Simulation summary

compound & space group & system & theory & result \\
\hline
wurtz-stannite CdCu2S4Si (110) & - & CdS termination above CuS, from the bulk band edges & r²SCAN & electron affinity (EA) 3.53 eV \\
AsCuGa2Se2 (116) & I-4m2, tetragonal & AsCuGa2Se2 termination above AsCuGa2Se2 & r²SCAN & displacement of surface gallium atoms away from the middle of the slab -0.50 Å; displacement of surface copper atoms away from the middle of the slab -0.55 Å; displacement of surface arsenic atoms away from the middle of the slab 0.25 Å \\